Computed values

Within HSE, neutral O in an interstitial position (O(i)) in Ga2InY5 (space group I4/mcm, no. 140) (calculated in a cell of 32 atoms) is found to have an electronic DOS in a window of about ±0.4 eV centered on the Fermi energy of 0.531 states/eV per atom.

As3Bi(0001) surface (space group R-3m, no. 166) (11.0-Å-thick slab) was studied in GGA-PBEsol (remark: doubtful), where its electron work function equals 4.5 eV.

Bi2CaO4(110) surface (space group C2/m, no. 12) (13.3-Å-thick slab) was studied in r²SCAN, where its computed minimum vertical band gap equals 2.448 eV.

Within HSE, In3RuY (space group Pm-3m, no. 221) is found to have an electronic DOS in a window of about ±0.4 eV centered on the Fermi energy of 0.337 states/eV per atom.

Si2Ti2W (space group P4/mbm, no. 127) was studied in GGA-PBEsol, where its electronic DOS in a window of about ±0.4 eV centered on the Fermi energy equals 0.461 states/eV per atom.

Within PET-OMAD-S (machine-learned potential), a neutral Si vacancy (site 3 of 6) in SnSi6CGe6 (space group P1) (28-atom cell, from the pure elements) is found to have a defect formation enthalpy ΔHf of 1.4 eV.

MgLi2SiSe4 (space group I-42m) was studied in r²SCAN, where its formation energy per atom equals -1.1 eV atom⁻¹.

A substitutional Mn impurity at the Si site (Mn(Si)) in ditantalum silicide (Ta2Si) (space group I4/mcm, no. 140) (1 out of 8) was studied in GGA-PBEsol, where its electronic DOS in a window of about ±0.4 eV centered on the Fermi energy equals 0.620 states/eV per atom.